First-principles data

crystal  space group  case  method  remark  smallest-magnitude principal value of the ¹⁷O hyperfine tensor [MHz]  oxygen-17 hyperfine interaction tensor eigenvalue with the middle absolute value [MHz]  oxygen-17 hyperfine interaction tensor eigenvalue farthest from zero [MHz]  core spin-polarisation contribution to A_iso(¹⁷O) [MHz]
MgO  Fm-3m  F on O's site next to Ti on Mg's site, charge 0, spin 3/2, about Cs symmetry, nucleus: O with 5 Mg at 2.00 to 2.11 Å and 1 Ti at 2.22 Å, 2.22 Å from the atom with the most spin, mean of 2 alike  DFT-HSE06  -  -3.70  -7.62  -9.44  1.50
cubic Y2O3  Ia-3, cubic  defect pair of a Zr atom occupying an Y lattice site and a Ge atom occupying an Y lattice site, charge +1, spin 1/2, on the Y site with 6 O at a mean 2.28 Å and the Y site with 6 O at a mean 2.28 Å, about C1 symmetry, nucleus: O with 1 Ge at 1.85 Å and 3 Y at 2.34 to 2.52 Å, 1.85 Å from the atom with the most spin  DFT-HSE06  this charge is never the stable one  -36.3  -36.4  -75.8  9.99
α-Al2O3  -  defect pair of a Hf atom occupying an Al lattice site and a Ge atom occupying an Al lattice site, charge +1, spin 1/2, about C3 symmetry, nucleus: O with 2 Al at 1.83 Å and 1 Hf at 2.06 Å, 2.34 Å from the atom with the most spin, mean of 3 alike  DFT-HSE06  this charge is never the stable one  -58.6  -58.8  -113  14.2
baddeleyite (ZrO2)  -  defect pair of a Si atom occupying a Zr lattice site and a F atom occupying an O lattice site, charge 0, spin 1/2, on the O site with 4 Zr at a mean 2.21 Å, about C1 symmetry, nucleus: O with 3 Zr at 2.08 to 2.18 Å, 2.67 Å from the atom with the most spin  DFT-HSE06  this charge is never the stable one  -22.7  -22.8  -34.0  2.40
tetragonal rutile SnO2  -  Cr atom occupying a Sn lattice site, charge -1, spin 3/2, about D2h symmetry, nucleus: O with 1 Cr at 2.02 Å and 2 Sn at 2.03 to 2.04 Å, 2.02 Å from the atom with the most spin, mean of 4 alike  DFT-HSE06  -  0.86  3.44  5.43  -0.20
rutile TiO2  P4_2/mnm, tetragonal  Cr atom occupying a Ti lattice site, charge 0, spin 1, about C2 symmetry, nucleus: O with 2 Ti at 1.93 to 1.96 Å and 1 Cr at 1.94 Å, 1.94 Å from the atom with the most spin, mean of 2 alike  DFT-HSE06  -  -1.14  1.77  6.25  -0.10
ordered Hf0.5Zr0.5O2  Pc, monoclinic  Cr atom occupying a Hf lattice site, polar orthorhombic phase, Hf and Zr in alternate (001) planes, charge +1, spin 1/2, about C1 symmetry, nucleus: O with 1 Cr at 1.61 Å, 1 Hf at 2.61 Å and 1 Zr at 2.70 Å, 1.61 Å from the atom with the most spin  DFT-HSE06  may be spin-contaminated  -8.03  20.5  37.9  -32.2
α-quartz SiO2  P3_221, trigonal  defect pair of interstitial Li and a Ge atom occupying a Si lattice site, charge 0, spin 1/2, about C1 symmetry, nucleus: O with 1 Si at 1.61 Å, 1 Li at 1.83 Å and 1 Ge at 2.01 Å, 2.01 Å from the atom with the most spin  DFT-HSE06  this charge is never the stable one  -124  -124  -219  24.3
tetragonal SrTiO3  -  Ru atom occupying a Ti lattice site, charge +1, spin 3/2, about C1 symmetry, nucleus: O with 1 Ru at 1.91 Å, 1 Ti at 2.06 Å and 2 Sr at 2.68 Å, 1.91 Å from the atom with the most spin  DFT-HSE06  some of the distortion may be the host's own  6.10  -8.45  -8.86  6.93
hexagonal La2O3  -  Fe atom occupying a La lattice site, charge +3, spin 2, about C1 symmetry, nucleus: O with 1 Fe at 1.73 Å and 3 La at 2.65 to 2.79 Å, 1.73 Å from the atom with the most spin  DFT-HSE06  this charge is never the stable one; a lower, rearranged state exists  -2.42  -8.07  -20.8  5.40
monoclinic HfO2  P2_1/c, monoclinic  interstitial Ir, charge 0, spin 1/2, about C1 symmetry, nucleus: O with 3 Hf at 2.05 to 2.18 Å and 1 Ir at 2.47 Å, 2.47 Å from the atom with the most spin  DFT-HSE06  this charge is never the stable one  -49.4  -49.6  -116  18.3
O1 Zn1  -  Rh atom occupying a Zn lattice site, charge +2, spin 1/2, about Cs symmetry, nucleus: O with 3 Zn at 2.02 to 2.03 Å and 1 Rh at 2.05 Å, 2.05 Å from the atom with the most spin  DFT-HSE06  -  -0.85  2.56  -5.00  0.01
HfSiO4  I41/amd  Al on Si's site next to Ti on Hf's site, charge +1, spin 1, about C1 symmetry, nucleus: O with 1 Al at 1.80 Å and 2 Hf at 2.20 to 2.36 Å, with the most spin  DFT-HSE06  -  38.4  39.3  -149  52.7
zircon (ZrSiO4)  -  defect pair of a P atom occupying a Si lattice site and a P atom occupying a Si lattice site, charge +1, spin 1/2, about Cs symmetry, nucleus: O with 1 Si at 1.61 Å and 2 Zr at 2.18 to 2.21 Å, 2.18 Å from the atom with the most spin  DFT-HSE06  this charge is never the stable one  2.36  8.25  8.72  0.75
monoclinic Ga2O3  -  Ca atom occupying a Ga lattice site, charge 0, spin 1/2, on the Ga site with 6 O at a mean 2.00 Å, about C1 symmetry, nucleus: O with 3 Ga at 1.86 to 1.95 Å, 2.77 Å from the atom with the most spin  DFT-HSE06  -  -0.27  -0.55  -21.5  5.59
diamond (C)  -  defect pair of substitutional O and substitutional B, charge -2, spin 1/2, about C1 symmetry, nucleus: O with 1 C at 1.34 Å and 1 B at 1.44 Å, part of the defect, 1.99 Å from the atom with the most spin  DFT-HSE06  -  -77.1  -82.6  -139  16.6
quartz-type GeO2  -  defect pair of an O monovacancy and a Hf atom occupying a Ge lattice site, charge +1, spin 1/2, about C1 symmetry, nucleus: O with 2 Ge at 1.73 to 1.77 Å, 1.77 Å from the atom with the most spin  DFT-HSE06  this charge is never the stable one  -93.0  -93.6  -129  7.54
bixbyite In2O3  Ia-3, cubic  defect pair of a Mg atom occupying an In lattice site and a Ga atom occupying an In lattice site, charge 0, spin 1/2, on the In site with 6 O at a mean 2.18 Å and the In site with 6 O at a mean 2.19 Å, about C1 symmetry, nucleus: O with 1 Mg at 2.09 Å and 3 In at 2.18 to 2.29 Å, 2.58 Å from the atom with the most spin  DFT-HSE06  a lower, rearranged state exists  -2.33  -2.72  -74.3  20.8